formula, symmetry, method, E_form [eV/atom]
RhTaO4, P2/c, HSE06, -2.09